Computed values

crystal; symmetry; case; method; remark; result
NbMoS4; P2/m; at 1 GPa; PBE+D3(BJ); -; density of states within about 0.2 eV of the Fermi energy 0.530 states/eV per atom
WCoNiSi6; P3m1; -; vdW-DF; -; density of states within about 0.2 eV of the Fermi energy 0.284 states/eV per atom
PtTaSe2Te2; P3m1; -; DFT (r2SCAN); -; density of states within about 0.2 eV of the Fermi energy 0.444 states/eV per atom
IrAgCd4Al2; R3m; -; DFT (LDA); -; density of states within about 0.2 eV of the Fermi energy 0.371 states/eV per atom
ZnMgP2C2; Pmm2; -; DFT (LDA); doubtful; density of states within about 0.2 eV of the Fermi energy 0.242 states/eV per atom
Ni3PtGeSi3; Pm; under biaxial strain of +1.6% in the (001) plane, other dimensions fixed; rVV10; -; "density of states within about 0.2 eV of the Fermi energy 0.355 states/eV per atom; E_strained − E_unstrained 6.930 meV atom⁻¹; average in-plane normal stress (+ tensile, − compressive) 4.900 GPa"
RhSi; P21/c; (001) plane strained biaxially by -0.75%; DFT-PBE; -; "density of states within about 0.2 eV of the Fermi energy 0.098 states/eV per atom; E_strained − E_unstrained 1.733 meV atom⁻¹; average in-plane normal stress (+ tensile, − compressive) -2.695 GPa"
1T-CrSe2; -; (0001) plane strained biaxially by -0.75%; DFT (r2SCAN); -; "density of states within about 0.2 eV of the Fermi energy 0.468 states/eV per atom; mean Fermi velocity ⟨vF⟩ 4.804 10⁵ m/s; spin polarization ratio near the Fermi energy 55.26 %; max. atomic spin moment ms 2.827 μB"
MoTaS4; P-6m2; at 1.5 gigapascals; PBE+D3(BJ); -; density of states within about 0.2 eV of the Fermi energy 0.392 states/eV per atom
VTiCN; P4/mmm; using the TiNbCN cell parameters; DFT-PBEsol; -; "density of states within about 0.2 eV of the Fermi energy 0.597 states/eV per atom; mean Fermi velocity ⟨vF⟩ 4.304 10⁵ m/s"
SnNiZr; P-62m; using the ZrNiAl cell parameters; DFT-PBEsol; -; density of states within about 0.2 eV of the Fermi energy 0.857 states/eV per atom
PtPdCl8; Imm2; -; PW91; -; density of states within about 0.2 eV of the Fermi energy 0.540 states/eV per atom
AgRu2Ti; Fm-3m; -; RPBE; -; "density of states within about 0.2 eV of the Fermi energy 1.030 states/eV per atom; mean Fermi velocity ⟨vF⟩ 3.099 10⁵ m/s"
NiAl2; P-3m1; -; DFT-PBEsol; -; density of states within about 0.2 eV of the Fermi energy 0.416 states/eV per atom
ordered Sn0.6Ge0.4; R-3m; -; rev-vdW-DF2; -; density of states within about 0.2 eV of the Fermi energy 0.542 states/eV per atom
C15 V2Hf; -; -; DFT (r2SCAN); -; density of states within about 0.2 eV of the Fermi energy 2.260 states/eV per atom